DFT results

Formula  Space group  Method  Result
Rh2Ni2Mg3In  Fmmm  MACE-MPA-0 (machine-learned potential)  G_Hill 49.80 GPa; polycrystalline Young's modulus (Hill) 129.8 GPa; max. Γ phonon freq. (computed cell) 301.0 1/cm; excess enthalpy over a mechanical mixture of P4/mmm RhNiMg2 and P4/mmm RhNiIn2 -50.26 meV/atom; νH 0.303; longitudinal sound velocity vl (polycrystalline) 5.016 km/s
RbZnAuS2  Cmme  MACE-MPA-0 (machine-learned potential)  G_Hill 6.40 GPa; polycrystalline Young's modulus (Hill) 17.54 GPa; νH 0.370; longitudinal sound velocity vl (polycrystalline) 2.480 km/s; speed of sound (shear waves, polycrystal) 1.127 km/s; Debye temperature from elastic constants 125.9 K
Zn4Se3Te  P3m1  Stillinger-Weber (force field)  G_Hill 31.91 GPa; polycrystalline Young's modulus (Hill) 83.96 GPa; c11 139.9 GPa; c12 64.27 GPa; c13 45.63 GPa; c33 104.3 GPa
LuScO2BrCl  Pmm2  SevenNet-l3i5+D3(BJ) (machine-learned potential)  G_Hill 16.84 GPa; polycrystalline Young's modulus (Hill) 43.36 GPa; νH 0.287
NiCuP2  P-3m1  PET-OMat-S (machine-learned potential)  G_Hill 34.06 GPa; polycrystalline Young's modulus (Hill) 93.70 GPa; c11 189.0 GPa; c12 117.0 GPa; c13 72.31 GPa; c33 225.9 GPa
Mo4Rh3Pt  Fmm2  SevenNet-l3i5 (machine-learned potential)  G_Hill 43.25 GPa; polycrystalline Young's modulus (Hill) 122.9 GPa; νH 0.421; longitudinal sound velocity vl (polycrystalline) 5.081 km/s; speed of sound (shear waves, polycrystal) 1.880 km/s; Debye temperature from elastic constants 257.3 K
YInSSe  R3m  PET-OMat-S (machine-learned potential)  G_Hill 14.19 GPa; polycrystalline Young's modulus (Hill) 36.31 GPa; c11 62.87 GPa; c12 18.24 GPa; c13 12.65 GPa; c33 40.79 GPa
NaLiZnGeSe4  Pc  PET-MAD-S 1.6 (machine-learned potential)  G_Hill 11.66 GPa; polycrystalline Young's modulus (Hill) 31.35 GPa; max. Γ phonon freq. (computed cell) 338.2 1/cm; νH 0.345; longitudinal sound velocity vl (polycrystalline) 3.537 km/s; speed of sound (shear waves, polycrystal) 1.722 km/s
TaNbAsBi  Pmm2  PET-OMAD-S (machine-learned potential)  G_Hill 62.47 GPa; polycrystalline Young's modulus (Hill) 163.2 GPa; νH 0.306; longitudinal sound velocity vl (polycrystalline) 4.376 km/s; speed of sound (shear waves, polycrystal) 2.312 km/s; Debye temperature from elastic constants 284.4 K
Sn4GeSe5  R-3m  r2SCAN  G_Hill 34.44 GPa; polycrystalline Young's modulus (Hill) 85.40 GPa; c11 97.65 GPa; c12 25.37 GPa; c13 40.48 GPa; c33 84.76 GPa
ScZrRuAu  P4mm  MACE-MPA-0 (machine-learned potential)  G_Hill 39.28 GPa; polycrystalline Young's modulus (Hill) 106.2 GPa; c11 191.7 GPa; c12 73.66 GPa; c13 103.5 GPa; c33 136.8 GPa
CsKGe2F6  Pm  PBEsol  G_Hill 5.96 GPa; polycrystalline Young's modulus (Hill) 15.69 GPa; max. Γ phonon freq. (computed cell) 540.4 1/cm; excess enthalpy over a mechanical mixture of P21/m KGeF3 and P21/m CsGeF3 10.32 meV/atom; νH 0.317; longitudinal sound velocity vl (polycrystalline) 2.500 km/s
Li4SrAs2  R-3m  PET-OMAD-S (machine-learned potential)  G_Hill 31.52 GPa; polycrystalline Young's modulus (Hill) 73.94 GPa; c11 92.56 GPa; c12 16.71 GPa; c13 9.53 GPa; c33 83.44 GPa
NbCoPb  F-43m  LDA  G_Hill 69.55 GPa; polycrystalline Young's modulus (Hill) 183.3 GPa; c11 300.7 GPa; c12 101.6 GPa; c44 54.51 GPa
ZnIn2SnO6  R-3  PET-OMat-S+D3(BJ) (machine-learned potential)  G_Hill 57.69 GPa; polycrystalline Young's modulus (Hill) 151.2 GPa; c11 239.5 GPa; c12 121.0 GPa; c13 66.48 GPa; c33 221.2 GPa
YMgPt2Sb2  P-4m2  PET-OMAD-S (machine-learned potential)  G_Hill 39.88 GPa; polycrystalline Young's modulus (Hill) 105.9 GPa; max. Γ phonon freq. (computed cell) 225.7 1/cm; excess enthalpy over a mechanical mixture of F-43m MgPtSb and F-43m YPtSb 37.96 meV/atom; νH 0.327; longitudinal sound velocity vl (polycrystalline) 4.070 km/s